Crystal  Space group  Theory  Remark  Mixing enthalpy with respect to Pmm2 Al₄NP₂As and Pmm2 Al₄NP₂Sb [meV atom⁻¹]
Al₈N₂P₄SbAs  Amm2, No. 38  hybrid DFT (HSE06)  doubtful: it includes the strain energy of another functional's geometry  5.472